Calculated properties

| Formula | Space group | System | Theory | Result |
|---|---|---|---|---|
| NbIrNiZn | I-4m2 | - | LAK | N(E) within ~0.2 eV of E_F 0.361 states/eV per atom; mean Fermi speed 2.125 10⁵ m/s |
| niobium platinum germanide (NbPt2Ge3) | No. 6 | - | r2SCAN | N(E) within ~0.2 eV of E_F 0.389 states/eV per atom; free-carrier plasma energy averaged over all directions 3.398 eV; direction-averaged ρλ 20.53 10⁻¹⁶ Ω m² |
| ordered Ga0.75Al0.25As0.25Sb0.75 | No. 156 | - | HSE12s | N(E) within ~0.2 eV of E_F 0.017 states/eV per atom |
| V3Ni2 intermetallic | No. 139 | uniaxial [001] strain of +1% | BLYP | N(E) within ~0.2 eV of E_F 1.010 states/eV per atom; E_strain 0.902 meV atom⁻¹; σ (uniaxial, tension positive) 2.433 GPa |
| CoAlCu intermetallic | No. 107 | - | OFR2 | N(E) within ~0.2 eV of E_F 0.465 states/eV per atom; mean Fermi speed 4.010 10⁵ m/s |
| ordered TiPtNiIn0.5Al0.5 | No. 115 | uniaxial [001] strain of -1% | r2SCAN+rVV10 | N(E) within ~0.2 eV of E_F 0.734 states/eV per atom |
| calcium nickel boride (CaNi3B) | No. 99 | - | HSEsol | N(E) within ~0.2 eV of E_F 0.397 states/eV per atom |
| Mo4Cr intermetallic | No. 87 | - | OFR2 | N(E) within ~0.2 eV of E_F 0.669 states/eV per atom |
| Rh2Co3Ni intermetallic | No. 12 | uniaxial [001] strain of +2%, laterally clamped | LDA | N(E) within ~0.2 eV of E_F 1.504 states/eV per atom; spin polarization around the Fermi energy -20.70 %; maximum site-projected spin moment 1.744 μ_B |
| Cu2In intermetallic | No. 15 | ε_biax = +1.2% in the (010) plane | PBEsol+D3(BJ) | N(E) within ~0.2 eV of E_F 0.283 states/eV per atom |
| YLu3Sb2S2 | No. 8 | - | PBEsol | N(E) within ~0.2 eV of E_F 0.374 states/eV per atom; G_Hill 50.56 GPa; Young's modulus (Voigt–Reuss–Hill average) 125.9 GPa; ν_H 0.245; longitudinal wave velocity of the polycrystalline aggregate 4.247 km/s; polycrystalline shear wave velocity 2.467 km/s |
| V | Fddd | - | LDA (VWN) | N(E) within ~0.2 eV of E_F 1.334 states/eV per atom; mean Fermi speed 3.964 10⁵ m/s |
| nickel platinum germanide (NiPtGe) | No. 216 | at the lattice parameters of PdPtGe | MS1 | N(E) within ~0.2 eV of E_F 0.405 states/eV per atom; mean Fermi speed 6.675 10⁵ m/s; spin polarization around the Fermi energy 23.94 %; maximum site-projected spin moment 0.502 μ_B |
| YZr3N4 | Pm-3m | - | HSEsol | N(E) within ~0.2 eV of E_F 0.225 states/eV per atom |
| Hf3TaC2N2 | No. 65 | at the lattice parameters of Hf3ZrC2N2 | PBEsol | N(E) within ~0.2 eV of E_F 0.284 states/eV per atom |
| zirconium gold gallium nitride (Zr4AuGaN2) | No. 187 | - | r2SCAN+SOC | N(E) within ~0.2 eV of E_F 0.399 states/eV per atom |